Calculated properties

PbS2Sn (C2/m)
functional: r2SCAN+SOC
remark: doubtful: it includes the strain energy of another functional's geometry
heat of formation: -0.48 eV/atom

CdTe4Zn3 (Pmm2)
functional: r2SCAN
heat of formation: -0.56 eV/atom